crystal	case	theory	remark	nearest-neighbor Cd–Te distance (4 Te atoms) [Å]	force constant k of the Cd–Te stretch (4 nearest Te atoms) [eV/Å²]
zinc-blende TeZn	Cd on the Zn site, zero net charge	HSE	a lower structure may have been missed; this charge state may not be the stable one	2.79	4.0